* 5-layer stack of BN in Ab Bc Cb Bc Cb stacking, stacking sequence read from the bottom up, capital letters denote anions: HSE06 on r2SCAN+rVV10 geometries (remark: not checked against measurements) theoretical E_gap 5.46 eV
* zb-Al0.67Sc0.33N with 18.8% of the cations replaced by Ca and 6.25% of the N sites left vacant for charge compensation, fully relaxed Al23Sc16Ca9N45 supercell, one special quasi-random structure: HSE06 on r2SCAN+rVV10 geometries (remark: this method missed its lab check) theoretical E_gap (counting any defect levels) 2.08 eV
* (La, Ta) co-doped monoclinic Hf0.5Zr0.5O2 (P21/c) with 3.12% La and 3.12% Ta on the cation sites, fully relaxed Hf15Zr15LaTaO64 supercell, one special quasi-random structure: HSE06 (remark: not checked against measurements) theoretical E_gap (counting any defect levels) 5.22 eV
* CaZrO3 perovskite, Pnma phase, (001) film biaxially strained by 0%: HSE06 on r2SCAN+rVV10 geometries (remark: not checked against measurements) theoretical E_gap 5.68 eV
* tetragonal (P42/nmc) phase of HfO2 doped with Co on 9.38% of cation sites, with 4.69% of the O sites vacant for charge compensation, fully relaxed Hf29Co3O61 supercell, one special quasi-random structure: HSE06 (remark: not checked against measurements; the tetragonal cell is distorted, and is tetragonal only on average) theoretical E_gap (counting any defect levels) 4.38 eV
* rutile TiO2 with 2 Al_Ti and 1 V_O per 16-f.u. cell, lowest-energy configuration found, (100) film coherently strained to RuO2, space group P1: DD-PBE0 on r2SCAN+rVV10 geometries (remark: not checked against measurements; the rutile cell can't hold a distortion that may lower it) theoretical E_gap 3.44 eV
* HfO2 in the tetragonal P42/nmc phase with 3.12% scandium and 3.12% niobium substitution on the cation sublattice, fully relaxed Hf30ScNbO64 supercell, one special quasi-random structure: HSE06 on r2SCAN+rVV10 geometries (remark: not checked against measurements) theoretical E_gap (counting any defect levels) 4.94 eV
* polar orthorhombic (Pca21) ZrO2 with Sn on 12.5% of the cation sites, stress-free, one quasi-random Zr28Sn4O64 cell: PBEsol (remark: not checked against measurements) theoretical E_gap (counting any defect levels) 3.55 eV
* 1L-SnTe in the SnS-type phase, +4% uniaxial zigzag strain, no in-plane Poisson relaxation, optimization started from the polar phase: LDA (remark: not checked against measurements; the polar form is unstable; another form is lower than the polar one) theoretical E_gap 0.35 eV
* rock salt Ga0.75Sc0.25N with compensating vacancies on 4.17% of the cation sites and compensating vacancies on 4.17% of the N sites, fully relaxed Ga34Sc12N46 supercell, one special quasi-random structure: HSE06 on r2SCAN+rVV10 geometries (remark: this method missed its lab check) theoretical E_gap (counting any defect levels) 2.60 eV
* Al0.67Sc0.33N, layered hexagonal, buckling suppressed by constraint, Hf dopant on 6.25% and compensating V_cation on 2.08% of cation sites, fully relaxed Al28Sc16Hf3N48 supercell, one special quasi-random structure: r2SCAN+rVV10 (remark: the same calculation in HSE06 missed its lab check) theoretical E_gap (counting any defect levels) 1.83 eV
* rutile TiO2 with 2 Al for Ti and 2 Ta for Ti in 8 formula units, lowest arrangement found, stress-free, space group Imma: HSE06 on r2SCAN+rVV10 geometries (remark: not checked against measurements) theoretical E_gap 3.68 eV
* wurtzite Al0.75Sc0.25N with Ga on 8.33% of the cation sites, (0001) film at +3% biaxial strain, one quasi-random Al32Sc12Ga4N48 cell: r2SCAN (remark: the same calculation in HSE06 missed its lab check) theoretical E_gap (counting any defect levels) 3.36 eV
* monoclinic (P21/c) ZrO2 with La on 6.25% of the cation sites and compensating vacancies on 1.56% of the O sites, clamped to the polar phase's (001) plane at +2% biaxial strain, in its own lowest orientation, one quasi-random Zr30La2O63 cell: PBEsol (remark: not checked against measurements) theoretical E_gap (counting any defect levels) 3.46 eV
* halite-type Ga0.75Sc0.25N with lutetium replacing 16.7% of the host cations, fully relaxed Ga28Sc12Lu8N48 supercell, one special quasi-random structure: HSE06 on r2SCAN+rVV10 geometries (remark: this method missed its lab check) theoretical E_gap (counting any defect levels) 2.59 eV
* polar orthorhombic ZrO2 containing Sn on 3.12% of cation sites and uncompensated V_O on 1.56% of O sites, zero stress, single Zr31SnO63 SQS, homogeneous polarization switching via the tetragonal phase: HSE06 on r2SCAN+rVV10 geometries theoretical E_gap (at the transition state) 3.81 eV